{"formula": "Ag2Al", "sg": "Cmcm", "xc": "DFT (LDA)", "density of states within about 0.2 eV of the Fermi level [states/eV per atom]": 0.272}
{"formula": "TaRuCo2", "sg": "P4/mmm", "xc": "rSCAN", "density of states within about 0.2 eV of the Fermi level [states/eV per atom]": 0.948, "mean Fermi velocity [10⁵ m/s]": 3.412}
{"formula": "MgLa3N", "sg": "Pmmm", "case": "-3% biaxial strain in the (010) plane", "xc": "DFT-PBEsol", "density of states within about 0.2 eV of the Fermi level [states/eV per atom]": 1.052, "energy relative to the unstrained cell [meV/atom]": 11.21, "mean in-plane stress, positive in tension [GPa]": -2.258}
{"formula": "BaAuSn3", "sg": "I4mm", "case": "-3% biaxial strain in the (001) plane", "xc": "MVS", "density of states within about 0.2 eV of the Fermi level [states/eV per atom]": 0.181}
{"formula": "PtPd6Cu", "sg": "P4/mmm", "xc": "DFT-r2SCAN", "density of states within about 0.2 eV of the Fermi level [states/eV per atom]": 1.632}
{"formula": "Rh4Zn3Sn", "sg": "I4/mmm", "xc": "optB88-vdW", "density of states within about 0.2 eV of the Fermi level [states/eV per atom]": 0.322}
{"formula": "Sr2RuS4", "sg": "I4/mmm", "case": "at 2 GPa", "xc": "WC", "density of states within about 0.2 eV of the Fermi level [states/eV per atom]": 0.688}
{"formula": "A15 Nb3Sn", "sg": "Pm-3n", "xc": "WC", "density of states within about 0.2 eV of the Fermi level [states/eV per atom]": 1.496}
{"formula": "Cs4PtO4", "sg": "C2/m", "case": "+3% biaxial strain in the (001) plane", "xc": "BLYP", "density of states within about 0.2 eV of the Fermi level [states/eV per atom]": 1.418}
{"formula": "HfPdAg", "sg": "I4mm", "case": "+1% uniaxial strain along [110]", "xc": "optPBE-vdW", "density of states within about 0.2 eV of the Fermi level [states/eV per atom]": 0.395, "mean Fermi velocity [10⁵ m/s]": 5.173, "energy relative to the unstrained cell [meV/atom]": 1.131, "uniaxial stress, positive in tension [GPa]": 2.084}
{"formula": "ordered Ta0.5Nb0.5VSe3", "sg": "R3", "xc": "DFT-r2SCAN", "density of states within about 0.2 eV of the Fermi level [states/eV per atom]": 0.584, "spin polarisation near the Fermi level [%]": -4.83, "largest spin moment on one atom [μB]": 1.981}
{"formula": "CrGa", "sg": "I4_1/amd", "xc": "TASK", "remark": "not the ground state", "density of states within about 0.2 eV of the Fermi level [states/eV per atom]": 0.352, "spin polarisation near the Fermi level [%]": -20.52, "largest spin moment on one atom [μB]": 3.450}
{"formula": "Sr2RhCdN", "sg": "P4/mmm", "xc": "WC", "density of states within about 0.2 eV of the Fermi level [states/eV per atom]": 0.386, "shear modulus (Hill average) [GPa]": 38.16, "Young's modulus (Hill average) [GPa]": 98.04, "elastic constant C11 [GPa]": 128.4, "elastic constant C12 [GPa]": 15.84, "elastic constant C13 [GPa]": 44.21}
{"formula": "HfZrTaS6", "case": "isolated sheet, +1.2% biaxial strain in its plane", "xc": "DFT (LDA)", "density of states within about 0.2 eV of the Fermi level [states/eV per atom]": 0.389}
{"formula": "ordered Ta0.3Nb0.7", "sg": "C2/m", "case": "+0.5% biaxial strain in the (010) plane", "xc": "DFT-PBEsol", "density of states within about 0.2 eV of the Fermi level [states/eV per atom]": 1.412, "energy relative to the unstrained cell [meV/atom]": 0.623, "mean in-plane stress, positive in tension [GPa]": 1.001}
{"formula": "IrCuZnGa", "sg": "I-4m2", "case": "-1.2% biaxial strain in the (001) plane", "xc": "DFT-r2SCAN", "density of states within about 0.2 eV of the Fermi level [states/eV per atom]": 0.294, "mean Fermi velocity [10⁵ m/s]": 7.391, "energy relative to the unstrained cell [meV/atom]": 1.691, "mean in-plane stress, positive in tension [GPa]": -1.947}
{"formula": "PuRu3B2", "sg": "P6/mmm", "xc": "MS-PBEl", "density of states within about 0.2 eV of the Fermi level [states/eV per atom]": 1.115, "spin polarisation near the Fermi level [%]": 56.98, "largest spin moment on one atom [μB]": 4.875}
{"formula": "TaVCo2", "sg": "P2_1/m", "xc": "DFT-r2SCAN", "density of states within about 0.2 eV of the Fermi level [states/eV per atom]": 0.579}
{"formula": "NiZnAs", "sg": "F-43m", "xc": "mBEEF", "density of states within about 0.2 eV of the Fermi level [states/eV per atom]": 0.390, "mean Fermi velocity [10⁵ m/s]": 7.365}
{"formula": "Sc3Ga", "sg": "Immm", "xc": "DFT-r2SCAN", "density of states within about 0.2 eV of the Fermi level [states/eV per atom]": 0.825, "mean Fermi velocity [10⁵ m/s]": 2.959, "energy relative to the P63/mmc structure [meV/atom]": -20.18}
{"formula": "Fe6AlSi", "sg": "P-6m2", "xc": "DFT-PBEsol", "density of states within about 0.2 eV of the Fermi level [states/eV per atom]": 0.940, "spin polarisation near the Fermi level [%]": -5.86, "largest spin moment on one atom [μB]": 2.012, "magnetocrystalline anisotropy (positive for an easy axis) [meV/atom]": 0.011, "magnetocrystalline anisotropy per volume (positive for an easy axis) [MJ/m³]": 0.160, "orbital moment of the most magnetic element [μB]": 0.051}
{"formula": "MnFe2Sn3", "sg": "Cmmm", "xc": "TM", "remark": "doubtful", "density of states within about 0.2 eV of the Fermi level [states/eV per atom]": 0.699, "spin polarisation near the Fermi level [%]": -18.30, "largest spin moment on one atom [μB]": 3.155}
{"formula": "CoPt2In3", "sg": "P-3m1", "xc": "HSEsol", "density of states within about 0.2 eV of the Fermi level [states/eV per atom]": 0.232, "spin polarisation near the Fermi level [%]": -6.72, "largest spin moment on one atom [μB]": 1.909}
{"formula": "Ta2GaSi", "sg": "P6_3/mmc", "xc": "DFT-PBEsol", "density of states within about 0.2 eV of the Fermi level [states/eV per atom]": 0.526}